Relaxed structures from a DFT study of interstitial Zn at the Al core of the 30° Shockley partial in AlAs (F-43m)

They can include metastable forms and reference structures, such as a clean host or a free molecule. Learned potentials proposed many of the starting structures, and made any amorphous part.

The defect in the perfect supercell (Al288As288Zn, charge -2), relaxed in r2SCAN:
577
Lattice="20.8685 -19.675 0 20.8685 19.675 0 0 0 16.0646" pbc="T T T"
Al 20.871 -19.667 0.002
As 20.868 -17.21 0.001
Al 23.186 -16.394 0.001
As 16.229 -13.934 0.001
As 23.184 -13.935 0.002
Al 18.547 -13.116 0.001
Al 25.502 -13.117 0.003
As 11.593 -10.656 0.001
As 18.547 -10.657 0.002
As 25.499 -10.659 0.003
Al 13.91 -9.837 0.001
Al 20.865 -9.838 0.003
Al 27.815 -9.838 0.003
As 13.911 -7.378 0.002
As 20.866 -7.379 0.002
As 27.819 -7.379 0.003
Al 9.274 -6.558 0.001
Al 16.229 -6.558 0.003
Al 23.184 -6.56 0.002
Al 30.137 -6.559 0.003
As 9.274 -4.099 0.001
As 16.23 -4.1 0.002
As 23.186 -4.101 0.003
As 30.142 -4.1 0.002
As 37.098 -4.04 0
Al 4.636 -3.28 0.002
Al 11.592 -3.28 0.002
Al 18.548 -3.282 0.002
Al 25.503 -3.28 0.003
Al 32.459 -3.275 0.002
As 4.635 -0.822 0.001
As 11.592 -0.822 0.002
As 18.549 -0.823 0.003
As 25.505 -0.821 0.002
As 32.459 -0.817 0.001
As 39.42 -0.805 0.001
Al 6.952 -0.004 0.002
Al 13.91 -0.003 0.002
Al 20.867 -0.003 0.003
Al 27.823 0 0.002
Al 34.775 0.007 0.001
As 6.949 2.454 0.002
As 13.911 2.455 0.003
As 20.868 2.455 0.002
As 27.823 2.459 0.002
As 34.778 2.465 0.001
Al 9.266 3.269 0.002
Al 16.229 3.279 0.004
Al 23.185 3.278 0.001
Al 30.14 3.281 0.001
Al 37.097 3.283 0.002
As 9.259 5.727 0.003
As 16.229 5.739 0.004
As 23.186 5.738 0.002
As 30.142 5.739 0.001
Al 11.575 6.536 0.004
Al 18.56 6.532 0.001
Al 25.504 6.559 0.002
Al 32.46 6.561 0.001
As 11.528 8.994 0.005
As 18.591 8.987 0.001
As 25.507 9.018 0.001
Al 13.827 9.813 0.002
Al 20.895 9.835 0.003
Al 27.825 9.838 0.001
As 13.861 12.329 0.003
As 20.865 12.297 0.002
As 27.825 12.297 0.001
Al 23.185 13.117 0.001
Al 16.226 13.189 0.006
As 23.187 15.576 0.001
Al 18.56 16.416 0
Al 19.707 -16.394 2.01
As 19.706 -13.935 2.01
As 26.659 -13.939 2.011
Al 15.069 -13.116 2.009
Al 22.025 -13.117 2.011
As 15.07 -10.656 2.009
As 22.023 -10.658 2.01
As 28.964 -10.661 2.015
Al 10.434 -9.837 2.009
Al 17.389 -9.837 2.01
Al 24.342 -9.839 2.011
Al 31.276 -9.839 2.025
As 10.434 -7.378 2.009
As 17.389 -7.378 2.01
As 24.343 -7.38 2.011
As 31.287 -7.381 2.017
Al 12.752 -6.558 2.01
Al 19.707 -6.56 2.01
Al 26.661 -6.56 2.012
Al 33.596 -6.541 2.024
As 5.796 -4.1 2.01
As 12.752 -4.099 2.01
As 19.708 -4.101 2.01
As 26.664 -4.1 2.01
As 33.616 -4.086 2.015
Al 8.115 -3.281 2.01
Al 15.07 -3.281 2.01
Al 22.027 -3.282 2.011
Al 28.983 -3.28 2.011
Al 35.931 -3.262 2.019
As 1.16 -0.815 2.01
As 8.112 -0.822 2.01
As 15.07 -0.822 2.011
As 22.028 -0.823 2.01
As 28.982 -0.82 2.01
As 35.935 -0.805 2.013
Al 3.478 0.001 2.01
Al 10.431 -0.005 2.01
Al 17.39 -0.004 2.011
Al 24.346 -0.002 2.01
Al 31.3 0.001 2.01
Al 38.258 0.006 2.011
As 3.475 2.46 2.01
As 10.428 2.453 2.011
As 17.39 2.455 2.01
As 24.345 2.458 2.009
As 31.301 2.461 2.009
As 38.257 2.464 2.01
Al 5.793 3.277 2.011
Al 12.748 3.27 2.01
Al 19.71 3.268 2.014
Al 26.665 3.278 2.01
Al 33.619 3.283 2.01
As 12.741 5.727 2.01
As 19.712 5.727 2.017
As 26.665 5.738 2.009
As 33.619 5.741 2.009
Al 15.062 6.529 2.024
Al 8.109 6.555 2.013
Al 22.029 6.556 2.011
Al 28.984 6.559 2.009
As 15.048 8.985 2.047
As 22.037 9.016 2.016
As 28.984 9.018 2.009
Al 24.354 9.837 2.013
As 17.413 12.329 2.05
As 24.347 12.297 2.009
Al 19.73 13.131 2.023
Al 26.666 13.116 2.009
As 19.713 15.588 2.008
Al 22.032 16.402 2.009
Al 17.432 9.812 2.082
As 20.865 -17.215 4.018
Al 23.184 -16.396 4.019
As 16.228 -13.934 4.018
As 23.183 -13.938 4.019
Al 18.547 -13.115 4.019
Al 25.5 -13.118 4.019
As 11.593 -10.656 4.016
As 18.547 -10.657 4.018
As 25.496 -10.659 4.021
Al 13.911 -9.836 4.018
Al 20.864 -9.838 4.018
Al 27.811 -9.838 4.024
As 13.911 -7.378 4.017
As 20.865 -7.38 4.018
As 27.815 -7.379 4.022
Al 9.275 -6.557 4.017
Al 16.229 -6.559 4.018
Al 23.183 -6.56 4.019
Al 30.132 -6.558 4.024
As 9.274 -4.099 4.018
As 16.23 -4.1 4.018
As 23.186 -4.102 4.018
As 30.14 -4.099 4.02
As 37.093 -4.086 4.021
Al 4.636 -3.279 4.018
Al 11.592 -3.28 4.018
Al 18.548 -3.281 4.019
Al 25.503 -3.28 4.018
Al 32.456 -3.271 4.023
As 4.636 -0.82 4.018
As 11.592 -0.821 4.019
As 18.549 -0.823 4.018
As 25.505 -0.822 4.018
As 32.458 -0.813 4.02
As 39.416 -0.817 4.018
Al -0.003 0.001 4.017
Al 6.954 -0.001 4.019
Al 13.911 -0.002 4.02
Al 20.868 -0.007 4.019
Al 27.822 0 4.018
Al 34.775 0.009 4.021
As 6.953 2.458 4.019
As 13.911 2.456 4.019
As 20.871 2.451 4.02
As 27.824 2.459 4.017
As 34.777 2.466 4.019
Al 9.271 3.278 4.019
Al 16.232 3.269 4.021
Al 23.187 3.277 4.019
Al 30.141 3.281 4.017
Al 37.096 3.282 4.018
As 9.27 5.737 4.02
As 16.235 5.726 4.026
As 23.189 5.735 4.018
As 30.142 5.74 4.016
Al 18.556 6.533 4.031
Al 11.588 6.557 4.019
Al 25.506 6.557 4.017
Al 32.459 6.561 4.017
As 11.578 9.017 4.024
As 25.512 9.016 4.019
Al 13.893 9.834 4.042
Al 20.89 9.837 4.027
Al 27.828 9.838 4.018
As 13.91 12.297 4.016
As 20.879 12.294 4.025
As 27.825 12.297 4.017
Al 16.227 13.133 4.04
Al 23.195 13.116 4.021
As 23.187 15.576 4.017
Al 18.547 16.399 4.019
As 18.582 8.99 4.069
Al 19.706 -16.395 6.027
As 19.705 -13.937 6.026
As 26.661 -13.938 6.027
Al 15.069 -13.115 6.026
Al 22.024 -13.118 6.026
As 15.069 -10.656 6.026
As 22.021 -10.659 6.027
As 28.975 -10.659 6.029
Al 10.437 -9.836 6.025
Al 17.387 -9.838 6.026
Al 24.339 -9.839 6.029
Al 31.293 -9.836 6.031
As 10.434 -7.377 6.025
As 17.388 -7.379 6.026
As 24.341 -7.38 6.028
As 31.298 -7.377 6.028
Al 12.752 -6.559 6.025
Al 19.707 -6.56 6.027
Al 26.66 -6.559 6.029
Al 33.618 -6.56 6.025
As 5.796 -4.098 6.026
As 12.752 -4.099 6.026
As 19.708 -4.101 6.026
As 26.662 -4.099 6.027
As 33.617 -4.098 6.027
Al 8.115 -3.279 6.026
Al 15.071 -3.28 6.027
Al 22.028 -3.284 6.026
Al 28.98 -3.279 6.027
Al 35.934 -3.271 6.029
As 1.156 -0.821 6.026
As 8.115 -0.82 6.026
As 15.071 -0.821 6.027
As 22.029 -0.826 6.026
As 28.981 -0.819 6.026
As 35.935 -0.813 6.027
Al 3.476 -0.001 6.026
Al 10.434 0 6.027
Al 17.391 -0.007 6.028
Al 24.347 -0.003 6.026
Al 31.299 0.004 6.027
Al 38.256 0 6.026
As 3.475 2.458 6.026
As 10.433 2.459 6.027
As 17.392 2.452 6.029
As 24.348 2.456 6.025
As 31.299 2.463 6.026
As 38.255 2.461 6.026
Al 5.794 3.278 6.026
Al 12.752 3.278 6.026
Al 19.714 3.266 6.031
Al 26.666 3.277 6.025
Al 33.617 3.283 6.026
As 12.752 5.739 6.026
As 19.718 5.723 6.034
As 26.666 5.737 6.025
As 33.619 5.742 6.026
Al 8.111 6.556 6.028
Al 15.073 6.556 6.028
Al 22.034 6.552 6.028
Al 28.984 6.558 6.025
As 15.072 9.017 6.033
As 22.041 9.013 6.033
As 28.988 9.018 6.024
Al 17.389 9.835 6.043
Al 24.357 9.836 6.029
As 17.39 12.294 6.034
As 24.352 12.296 6.028
Al 19.71 13.116 6.027
Al 26.67 13.117 6.027
As 19.706 15.575 6.025
Al 22.026 16.394 6.025
As 20.866 -17.216 8.034
Al 23.184 -16.397 8.034
As 16.228 -13.935 8.033
As 23.183 -13.938 8.034
Al 18.546 -13.117 8.034
Al 25.501 -13.118 8.035
As 11.594 -10.655 8.033
As 18.545 -10.658 8.034
As 25.498 -10.659 8.035
Al 13.911 -9.837 8.034
Al 20.863 -9.838 8.035
Al 27.815 -9.838 8.035
As 13.911 -7.378 8.034
As 20.864 -7.38 8.035
As 27.82 -7.378 8.035
Al 9.277 -6.557 8.034
Al 16.229 -6.559 8.035
Al 23.182 -6.56 8.035
Al 30.138 -6.557 8.035
As 9.275 -4.098 8.034
As 16.23 -4.1 8.034
As 23.185 -4.102 8.035
As 30.139 -4.098 8.034
As 37.095 -4.098 8.033
Al 4.636 -3.279 8.034
Al 11.593 -3.278 8.034
Al 18.549 -3.284 8.034
Al 25.502 -3.28 8.035
Al 32.456 -3.277 8.034
As 4.636 -0.82 8.034
As 11.593 -0.82 8.034
As 18.55 -0.826 8.035
As 25.504 -0.821 8.034
As 32.458 -0.818 8.033
As 39.415 -0.82 8.034
Al -0.003 0 8.034
Al 6.954 0 8.034
Al 13.911 -0.001 8.034
Al 20.869 -0.009 8.036
Al 27.821 0.001 8.034
Al 34.774 0.007 8.033
As 20.874 2.447 8.035
As 6.954 2.459 8.034
As 13.912 2.459 8.035
As 27.823 2.459 8.034
As 34.776 2.465 8.033
Al 9.272 3.278 8.035
Al 16.231 3.276 8.036
Al 23.189 3.274 8.034
Al 30.14 3.282 8.034
Al 37.096 3.282 8.034
As 9.273 5.738 8.035
As 16.231 5.736 8.035
As 23.193 5.733 8.034
As 30.142 5.741 8.033
Al 11.591 6.56 8.036
Al 18.55 6.551 8.033
Al 25.509 6.556 8.034
Al 32.46 6.562 8.034
As 11.59 9.019 8.036
As 18.558 9.01 8.034
As 25.517 9.015 8.033
Al 13.908 9.84 8.034
Al 20.874 9.837 8.035
Al 27.832 9.839 8.033
As 13.907 12.299 8.035
As 20.87 12.296 8.034
As 27.829 12.297 8.034
Al 16.225 13.117 8.036
Al 23.188 13.117 8.033
As 23.186 15.576 8.034
Al 18.545 16.395 8.033
Al 19.706 -16.396 10.041
As 19.705 -13.937 10.042
As 26.662 -13.938 10.042
Al 15.069 -13.116 10.041
Al 22.024 -13.118 10.043
As 15.069 -10.656 10.042
As 22.022 -10.659 10.042
As 28.975 -10.658 10.041
Al 10.436 -9.837 10.042
Al 17.388 -9.837 10.043
Al 24.34 -9.839 10.042
Al 31.292 -9.837 10.04
As 10.435 -7.377 10.042
As 17.388 -7.378 10.043
As 24.341 -7.38 10.042
As 31.299 -7.377 10.042
Al 12.753 -6.558 10.043
Al 19.707 -6.56 10.043
Al 26.659 -6.559 10.042
Al 33.62 -6.557 10.045
As 5.797 -4.099 10.041
As 12.752 -4.099 10.042
As 19.708 -4.101 10.043
As 26.663 -4.099 10.042
As 33.617 -4.097 10.041
Al 8.116 -3.279 10.042
Al 15.071 -3.281 10.042
Al 22.028 -3.284 10.044
Al 28.982 -3.278 10.043
Al 35.933 -3.273 10.038
As 1.157 -0.821 10.042
As 8.114 -0.819 10.042
As 15.071 -0.821 10.043
As 22.029 -0.826 10.043
As 28.981 -0.819 10.042
As 35.935 -0.813 10.04
Al 3.476 -0.001 10.042
Al 10.433 -0.001 10.042
Al 17.392 -0.006 10.042
Al 24.347 -0.003 10.043
Al 31.299 0.003 10.04
Al 38.257 0.002 10.041
As 3.475 2.458 10.042
As 10.434 2.459 10.043
As 17.392 2.452 10.04
As 24.347 2.456 10.043
As 31.3 2.462 10.041
As 38.256 2.461 10.041
Al 5.794 3.277 10.043
Al 12.753 3.279 10.044
Al 19.713 3.266 10.039
Al 26.666 3.277 10.043
Al 33.618 3.284 10.041
As 12.752 5.739 10.043
As 19.717 5.724 10.034
As 26.667 5.737 10.043
As 33.618 5.743 10.041
Al 8.113 6.557 10.043
Al 15.071 6.555 10.043
Al 22.034 6.553 10.041
Al 28.985 6.559 10.042
As 15.073 9.017 10.037
As 22.044 9.013 10.033
As 28.987 9.018 10.042
Al 17.391 9.838 10.025
Al 24.359 9.836 10.038
As 17.39 12.295 10.035
As 24.352 12.296 10.039
Al 19.71 13.114 10.041
Al 26.669 13.117 10.041
As 19.706 15.575 10.042
Al 22.027 16.395 10.043
As 20.865 -17.215 12.049
As 16.228 -13.934 12.049
As 23.183 -13.938 12.05
Al 25.5 -13.118 12.049
As 25.496 -10.659 12.049
Al 27.812 -9.838 12.047
As 27.816 -7.379 12.049
Al 30.132 -6.558 12.046
As 9.274 -4.099 12.05
As 30.14 -4.099 12.049
As 37.093 -4.086 12.045
Al 4.637 -3.279 12.049
Al 11.592 -3.28 12.05
Al 32.456 -3.27 12.045
As 4.636 -0.82 12.05
As 32.458 -0.813 12.047
As 39.416 -0.817 12.049
Al -0.003 0.001 12.049
Al 20.868 -0.006 12.05
Al 34.775 0.01 12.046
As 6.954 2.458 12.05
As 20.871 2.452 12.049
As 34.777 2.467 12.047
Al 16.232 3.27 12.048
Al 30.141 3.281 12.05
Al 37.096 3.282 12.048
As 16.236 5.728 12.045
Al 18.557 6.534 12.04
Al 25.507 6.558 12.049
Al 32.459 6.561 12.05
As 11.579 9.017 12.048
As 18.587 8.992 11.995
As 25.512 9.017 12.048
Al 13.894 9.835 12.031
Al 20.894 9.838 12.037
Al 27.828 9.838 12.049
As 20.88 12.295 12.043
As 27.826 12.297 12.05
Al 16.227 13.134 12.027
Al 23.195 13.117 12.048
As 23.188 15.576 12.049
Al 23.184 -16.396 12.05
Al 18.547 -13.115 12.05
As 11.593 -10.656 12.05
As 18.547 -10.657 12.05
Al 13.911 -9.836 12.051
Al 20.864 -9.838 12.05
As 13.911 -7.378 12.05
As 20.866 -7.379 12.051
Al 9.275 -6.557 12.05
Al 16.229 -6.559 12.05
Al 23.184 -6.56 12.052
As 16.23 -4.1 12.051
As 23.186 -4.102 12.052
Al 18.548 -3.281 12.052
Al 25.503 -3.28 12.051
As 11.592 -0.821 12.05
As 18.549 -0.823 12.051
As 25.505 -0.821 12.052
Al 6.954 -0.001 12.05
Al 13.911 -0.001 12.051
Al 27.822 0 12.051
As 13.911 2.457 12.051
As 27.824 2.459 12.051
Al 9.272 3.278 12.051
Al 23.187 3.277 12.051
As 9.271 5.737 12.051
As 23.189 5.736 12.05
As 30.142 5.74 12.05
Al 11.589 6.557 12.051
As 13.91 12.298 12.054
Al 18.547 16.399 12.05
Al 31.279 -9.838 14.048
Al 33.595 -6.543 14.047
Al 35.933 -3.258 14.047
Al 15.065 6.532 14.049
As 15.049 8.986 14.023
Al 17.433 9.805 13.982
As 17.412 12.327 14.02
Al 19.731 13.132 14.046
Al 19.707 -16.393 14.058
As 19.706 -13.935 14.058
As 26.658 -13.939 14.058
Al 15.07 -13.115 14.058
Al 22.025 -13.117 14.058
As 15.07 -10.656 14.058
As 22.023 -10.658 14.059
As 28.966 -10.661 14.055
Al 10.434 -9.836 14.058
Al 17.388 -9.838 14.058
Al 24.341 -9.839 14.059
As 10.433 -7.377 14.058
As 17.389 -7.378 14.059
As 24.343 -7.38 14.059
As 31.287 -7.381 14.053
Al 12.752 -6.559 14.058
Al 19.707 -6.559 14.059
Al 26.662 -6.559 14.059
As 5.796 -4.099 14.057
As 12.752 -4.1 14.058
As 19.708 -4.101 14.059
As 26.663 -4.1 14.059
As 33.617 -4.086 14.052
Al 8.114 -3.281 14.058
Al 15.071 -3.28 14.059
Al 22.027 -3.282 14.059
Al 28.983 -3.281 14.059
As 1.159 -0.815 14.058
As 8.113 -0.822 14.058
As 15.07 -0.822 14.059
As 22.027 -0.823 14.059
As 28.983 -0.821 14.058
As 35.935 -0.804 14.054
Al 3.478 0.001 14.058
Al 10.432 -0.004 14.059
Al 17.389 -0.004 14.059
Al 24.346 -0.002 14.06
Al 31.301 0.002 14.058
Al 38.257 0.004 14.056
As 3.476 2.46 14.058
As 10.428 2.454 14.059
As 17.389 2.455 14.06
As 24.346 2.458 14.059
As 31.3 2.461 14.058
As 38.256 2.464 14.057
Al 5.794 3.277 14.058
Al 12.747 3.269 14.06
Al 19.711 3.269 14.056
Al 26.665 3.278 14.059
Al 33.618 3.282 14.057
As 12.742 5.728 14.061
As 19.713 5.727 14.052
As 26.664 5.738 14.059
As 33.619 5.741 14.058
Al 8.108 6.554 14.058
Al 22.029 6.556 14.058
Al 28.983 6.558 14.058
As 22.038 9.017 14.051
As 28.985 9.018 14.058
Al 24.355 9.838 14.055
As 24.349 12.297 14.059
Al 26.667 13.116 14.058
As 19.714 15.588 14.058
Al 22.032 16.401 14.058
Zn 16.234 10.641 16.061
